First-principles data

| formula | space group | method | remark | energy of mixing from MgHgO2 and CaHgO2 in the R-3m structure [meV/atom] |
|---|---|---|---|---|
| monoclinic CaMg₂Hg₃O₆ (calcium magnesium mercury oxide) | C2/m | DFT (LDA) | doubtful: it includes the strain energy of another functional's geometry | 13.43 |